According to LAK on r2SCAN geometries, an O atom (bonded to 3 In and 1 Zn; 3.97 Å from the defect) at interstitial H (charge -1; as a hydroxyl; nearest metals Ga at 2.4 Å, Zn at 2.4 Å, Zn at 2.6 Å, Zn at 2.7 Å and Zn at 2.9 Å) in a-InGaZnO (In:Ga:Zn = 2:1:2) (remark: such values missed their lab check; a learned potential made the glass; metals trap two of the electrons, and in HSE06 such forms are almost never as stable as charge +1; includes a lasting rearrangement of the glass) has a C_Q(¹⁷O) of -2.11 MHz.
At the r²SCAN level, H_i in tetragonal rutile SnO2 (charge +1, atom: O with 1 H at 0.99 Å and 3 Sn at 2.19 to 2.21 Å, 1.0 Å from the defect) shows a ground-state Bader charge of O of -1.32 e and a defect-induced change in the Bader charge on oxygen of -0.03 e.
At the PBEsol on r2SCAN+rVV10 geometries level, a vacancy of oxygen at the 180-degree domain wall on (100) in polar orthorhombic (Pca21) Hf0.5Zr0.5O2 (with the tetragonal pattern reversed and the polar layers in register, cations ordered in planes that alternate along c, charge 0, defect at (0.25, 0.75, 0.25) of the non-polar parent's cell, 3-fold O site, one defect per 51 Å² of wall) (remark: not checked against measurements; the two domains differ here, though by symmetry they shouldn't) shows an abs(ΔE) between the two domains of 0.053 eV.
According to r2SCAN+rVV10, a slab model of the orthorhombic Pca21 Hf0.5Zr0.5O2 (111) surface (free-standing, 5 cation layers) (spontaneous polarization along c, Hf/Zr/Hf/Zr plane sequence, top and bottom surfaces each with 1 HF added per 45 Å²) (remark: not checked against measurements; sensitive to the arrangement of H; the k-mesh can miss a band edge) has an ionization energy at the positive polar face of 6.22 eV, an ionisation energy at the polarisation's negative face of 7.73 eV, an electron affinity E_vac − E_C on the side with positive bound polarization charge of 2.97 eV, an electron affinity of the negative polar surface of 4.47 eV and a calculated bandgap energy (counting any surface states) of 3.25 eV.
According to PBEsol on HSE06 geometries, Mg_Ga in beta-Ga2O3 (charge 0, spin 1/2, on the Ga site with 6 O at a mean 2.00 Å, about C1 symmetry, nucleus: O with 3 Ga at 1.85 to 1.93 Å, 2.78 Å from the atom with the most spin) has a ¹⁷O Fermi contact term of -2.78 MHz, an A_dip(¹⁷O) (A∥ = A_iso + 2A_dip) of -8.01 MHz, a quadrupolar coupling constant χ of oxygen-17 of 6.04 MHz and an atomic spin population (Voronoi partitioning) of 0.049 electrons.
At the PBEsol + non-self-consistent spin-orbit coupling on rescaled r2SCAN geometries level, a free-standing (110) slab, 0.67 nm thick, of W [Im-3m, No. 229] (slab of 3 atomic layers, ordered Cl adlayer (7 atoms/nm²) on the top surface) shows a DOS at E_F per conductor atom of 0.842 states/(eV atom).
At the r2SCAN + transition-state theory with a kT/h prefactor level, a regular As-As bond near the interface of Al2O3 on As-terminated In0.5Ga0.5As(001) (1.2 Å into the In0.5Ga0.5As from interface 2, the lower As-terminated (001) face of In0.5Ga0.5As against Al2O3, total charge +1, reaction: among the atoms of As-H-As, a step that breaks As-As and As-H and forms As-As and O-H) (remark: one path at one site in one model; a more direct path may be much lower; more than one step, with one saddle converged; not checked against measurements) shows a log10(k_f/s⁻¹) with zero-point energy correction at 125 °C of -8.9, a log10(k_f/s⁻¹) with zero-point energy correction at 400 °C of 0.2, a log10 of the reverse-reaction rate per second with zero-point vibrational energy correction, 125 °C of 7.1 and a log10 of the reverse-reaction rate per second with zero-point vibrational energy correction, 400 °C of 9.7.
According to r2SCAN+rVV10, the reaction Si-N + NH3 → Si-NH2 + H-N of one molecule with one Si-N bond in a-SiBCN (8 at.% H, Si28B24N54C8H10 supercell) (at one 1.74 Å bond picked as typical, with the attacked Si bonded to 4 N, and the leaving N to 1 B and 2 Si at angles of 116° and 121° to the bond, in the product) (remark: the glass is a bond-switching model; other bonds change too; the attacked bond doesn't fully break) has a r(Si_attacked–N_leaving) of 1.99 Å, a separation between the Si under attack and the incoming molecule's N of 1.77 Å, a r(N_mol···H_transferred) of 3.58 Å and a distance d(N–H) between the leaving and transferred atoms of 1.06 Å.
At the DFT-LDA level, polar orthorhombic (Pca21) Hf0.5Zr0.5O2 with Gd on 6.25% of the cation sites, Ga on 6.25% of the cation sites and compensating vacancies on 3.12% of the O sites (stress-free, one quasi-random Hf14Zr14Gd2Ga2O62 cell, lowest unconstrained path found for polarization reversal in 32 formula units) (remark: not checked against measurements; may be too low) shows a polarisation switching barrier of 58.8 meV per formula unit.
At the HSE06 on r2SCAN geometries level, a Ga atom (with a share of the trapped electrons; neighbours O at 1.84, 1.88 and 1.92 Å; nearest metal In at 2.65 Å; 4.57 Å from the defect) at interstitial H (charge -1; as a hydroxyl; nearest metals Ga at 2.4 Å, Zn at 2.5 Å, Zn at 2.5 Å, Zn at 2.7 Å and Ga at 2.7 Å) in a-InGaZnO (In:Ga:Zn = 1:3:2) (remark: such values missed their lab check; a learned potential made the glass; metals trap two of the electrons, and in HSE06 such forms are almost never as stable as charge +1; includes a lasting rearrangement of the glass; the sign means little, as η is near 1) shows a C_Q(⁷¹Ga) of 12.4 MHz and a η_Q of 0.98.
According to r²SCAN, interstitial O in amorphous InGaZnO4 (at a site where it rests at charge 0 as a peroxide ion, with O bonded to Ga at 1.84 Å, In at 2.18 Å, and O bonded to Zn at 1.98 Å, Zn at 2.02 Å, Fermi level at the conduction band minimum, against ½O2) (remark: a learned potential made the glass; not checked against measurements, and a related check on crystals missed; one site in one model) has a formation energy in charge state 0 of 0.92 eV and a formation energy in charge state -2 of -0.83 eV.
At the r2SCAN+rVV10 level, the reaction Hf(NMe2)4 → C8H23HfN4* + H* (by C-H scission; Hf(NMe2)4 = tetrakis(dimethylamido)hafnium) at a full inhibitor layer of bis(dimethylamino)dimethylsilane (bound by SiMe2(NMe2)2 → SiC4H12N* + C2H6N*; 1.3 per nm²) on clean C54-TiSi2(001) (A = 1.57 nm² per cell) (remark: the slab has a lower form) shows an interatomic distance between the reacting carbon and hydrogen atoms at the transition state of 1.88 Å, an interatomic distance between the reacting hydrogen and silicon atoms at the transition state of 1.69 Å and an interatomic distance between the reacting carbon and silicon atoms at the transition state of 2.86 Å.
At the ωB97M-V/C-PCM//B3LYP-D4 level, the aqueous cleavage of the Si-Si bond of Si(OH)F2-SiH3 (a cluster model of silicon) by F⁻ (3 further explicit waters, etchant at 1 mol/L, an alternative to the lowest path found, associative path) (remark: this method missed its lab check) shows a Gibbs free energy barrier at 25 °C (largest rise from the reactants or any preceding minimum) of 70.6 kJ/mol.
According to ωB97X-D3(BJ), the silyl-transfer reaction MoBr4 + SiH4 → Mo(SiH3)Br3 + HBr in the gas phase has a Δ‡S at 298 K and 1 bar (triplet path, vs. separated reactants) of -128.5 J/(mol K) and a zero-point component of ΔH‡ for the S = 1 pathway vs. separated reactants of -3.1 kJ/mol.
At the RPBE at r2SCAN's lattice level, H_i-Sn_Hf in m-HfO2 (charge -1, C1 symmetry, local vibrational mode: the highest of 3) shows a mode frequency (harmonic) of 1440 cm^-1.
At the r2SCAN+rVV10 level, one V adatom on free-standing graphene containing a V3 triple vacancy (remark: this method missed its lab check) shows an adsorption energy at the most stable site, relative to the isolated atom (positive = bound) of 7.50 eV, an energy of the V atom at its global minimum site, bulk V as reference of -2.59 eV and a most favorable site energy, adatom on the perfect sheet as reference of -6.42 eV.
According to LC-ωPBE-D3(BJ)/SMD//B3LYP-D4, F⁻-mediated aqueous Si–N bond hydrolysis in the SiF3-N(SiH3)2 cluster model of SiN_x (3 added explicit waters, c(etchant) = 1 mol/L, along the associative path) (remark: this method missed its lab check; in ωB97M-V/SMD it lies below a neighboring minimum, so is no barrier from that side) has a relative free energy of TS3 (2 H transfers, 25 °C, isolated reactants = 0) of 19.3 kJ/mol, a G_rel (TS5, H transfer, 25 °C, zero at separated reactants) of 6.6 kJ/mol and a Gibbs free energy of TS6 (Si-N bond cleavage) relative to the separated reactants at 25 °C of 5.7 kJ/mol.
At the rev-vdW-DF2 level, C replacing B next to a vacant N site in a free-standing h-BN monolayer (remark: such values missed their lab check) shows a charge-state transition level (+/2+) referenced to the VBM of -1.24 eV, an ε(+2/+1) vs. vacuum of -7.22 eV, a charge-state transition level (0/+) referenced to the VBM of 0.90 eV, an ε(+1/0) vs. vacuum of -5.08 eV, a charge-state transition level (-/0) referenced to the VBM of 4.28 eV and an ε(0/-1) vs. vacuum of -1.70 eV.
According to r2SCAN+rVV10, the etch step (*Si)SiF3 + HF(g) + H2O(g) → *SiH + H2O(g) + SiF4(g) (HF breaking the last Si-Si back bond, with H2O as the proton's relay; once the site has reacted with 2 HF) on H/Si0.5Ge0.5(100)-(2×1) at a coverage of one H on each dimer atom (1.22 nm² cell, at the silicon atom that initially has bonds of 1.58, 1.59 and 1.59 Å to fluorine and 2.33 Å to silicon and loses the 2.33 Å bond) (remark: one random arrangement of the alloy; the saddle covers only a later part of the step) has a Si-F distance at the transition state (a bond that the reaction forms) of 1.64 Å, a O-H distance at the transition state (a bond that the reaction forms) of 0.98 Å, a Si-H distance at the transition state (a bond that the reaction forms) of 1.88 Å, a fluorine–hydrogen separation in the transition state for the bond that breaks of 2.35 Å, an oxygen–hydrogen separation in the transition state for the bond that breaks of 1.22 Å and a TS bond distance of the Si–Si bond cleaved in the reaction of 2.79 Å.
At the GGA-PBEsol level, Cd_Al in B2 RuAl (remark: not checked against measurements) shows a formation energy change ΔE_form for a -1.5% hydrostatic change in cell volume of 123 meV, a formation energy change ΔE_form for a +1.5% hydrostatic change in cell volume of -118 meV, a ΔE_f at -2% biaxial strain in the (001) plane of 163 meV, a ΔE_f at +2% biaxial strain in the (001) plane of -173 meV, a strain-induced shift in formation energy, uniaxial stress along [100], ε = -1% of 28 meV and a strain-induced shift in formation energy, uniaxial stress along [100], ε = +1% of -29 meV.
At the LAK + defect scattering theory level, Cl substituting for Pt in an off-center position in PtAl [P213, No. 198] (remark: not checked against measurements; only the initial slope, as a whole at.% may add far less) shows a specific residual resistivity (dilute limit) of 278 μΩ cm per at.%.
According to a collision-limit estimate on PBE0-D3(BJ), the gas-phase reaction FeCp(SiH3)(CO)2 → FeCp(SiH3)(CO) + CO (remark: not checked against measurements; a ground state's spin is unsure) has a log10 of the upper limit to the high-pressure-limit rate constant (s⁻¹) at 200 °C of -0.5, a log10 of the upper limit to the high-pressure-limit rate constant (s⁻¹) at 300 °C of 3.0 and a log10 of the upper limit to the high-pressure-limit rate constant (s⁻¹) at 400 °C of 5.4.
According to r2SCAN+rVV10, a shorted MIM capacitor with a wurtzite ZnO(0001) dielectric and Ir(111) electrodes (8 cation planes thick, fcc Ir strained to fit the film, abrupt single-domain model, at the interface that the polarization points toward) (remark: not checked against measurements) has an interface distance d from the film's terminal cations to the electrode's first atomic layer of 2.37 Å, a Δz_buckling (first electrode layer) of 0.05 Å, a Bader charge per unit area of the electrode half nearer the interface of -2.01 e/nm², an average Bader charge per O atom in the film's outermost O layer of -1.24 e and a height of the film's outermost O atom relative to its last cation plane of -0.71 Å.
At the r²SCAN level, MoPt2-type VNi2 (remark: not checked against measurements) shows a (ħω_p,a)² of 49.1 eV², a b-axis Drude plasma energy squared of 29.3 eV² and a cc component of the squared intraband plasma frequency, (ħω_p,cc)² of 10.5 eV².
At the RPBE at r2SCAN's lattice level, F_C-B_Si in 4H-SiC [P63mc, No. 186] (4H polytype, charge +2, Cs symmetry, local vibrational mode: the highest of 2, mostly of atoms other than the defect's B and F, in a phonon gap) (remark: its lab check passed, but had no case like this) shows a mode frequency (harmonic) of 699 cm^-1.
At the PBEsol ΔSCF on r2SCAN+rVV10 geometries level, a C atom (in CH3; bonded to 3 H, and to Si of the surface) of reacted SiMe3(NMe2) (split into C4H11NSi (on N and Si), H (on N) and CH3 (on Si)) on bare β-Si3N4 (0001) surface (surface coverage 0.67 nm⁻²) (remark: its lab check passed, but had no case like this; the surface is metastable, as it has a lower form; other products may be lower) shows an E_B(C 1s) (adsorbate-free surface E_vac = 0, calibrated to one experimental line) of 289.22 eV.
According to rev-vdW-DF2 on r2SCAN+rVV10 geometries, one Ne atom in PSG with a 1:8 P:Si atomic ratio (modeled as Si32P4O74) (site of lowest insertion energy in one supercell, nearest atom of the unperturbed glass 2.96 Å from its center, tightest contact Ne–O 2.96 Å) (remark: not checked against measurements; the glass is a bond-switching model) has a solution energy E_sol (gas-phase reference, negative = bound) of -0.11 eV.
At the transition-state theory on optB88-vdW//r2SCAN+rVV10 level, the reaction TiCl4 → TiCl3* + Cl* at a full inhibitor layer of bis(dimethylamino)dimethylsilane (bound by SiMe2(NMe2)2 → SiC4H12N* + C2H6N*; 1.1 per nm²) on clean TiN (100) facet (in-plane cell area 1.78 nm², pressure of the gas 10 Pa) (remark: not checked against measurements; the product can fall back, so it assumes a further step that takes 1 s; with estimated vibrations) shows a log10(net TOF / s⁻¹) at 150 °C, without competing reactions of 2.0, a log10(net TOF / s⁻¹) at 250 °C, without competing reactions of 1.8 and a log10(net TOF / s⁻¹) at 350 °C, without competing reactions of 1.7.
According to RPBE, one Au atom adsorbed on the Cu(111) slab with an applied equibiaxial tensile strain of 1.5% (remark: not checked against measurements) has a minimum activation energy for surface diffusion by hopping of 0.067 eV.
At the ωB97M-V with measured sublimation enthalpies and rev-vdW-DF2's formation energy of the solid level, the reaction 1/2 [RhCl(CO)2]2(g) + 2 SiH2I2(g) → RhSi(s) + SiI4(g) + 2 CO(g) + 3/2 H2(g) + HCl(g) (remark: this method missed its lab check) shows a Δ_rH(298 K) of -1.17 eV.
At the vdW-DF2 level, HexSH adsorbed on bare β-Mo2N(001) (0.69 intact molecules per nm²) (remark: the surface is metastable, as it has a lower form; at best metastable, as a reacted form is lower in r2SCAN+rVV10) shows a closest bonding distance of adsorbate S to surface Mo of 2.67 Å.
At the LAK + Landauer transport level, Ag-doped Σ5 (210)[001] symmetric tilt grain boundary in fcc Rh (substitutional solute on the Rh site, 1.24 atoms nm⁻²) (remark: the same calculation in r2SCAN missed its lab check on pure metals' clean boundaries; may not be converged) shows a solute-induced increase in specific grain boundary resistance of 0.046 fΩ m², a specific resistance of 0.347 fΩ m², a mean electron reflection probability of 45.1 % and a Landauer conductance per unit area of 1.300 ×10¹⁵ S/m².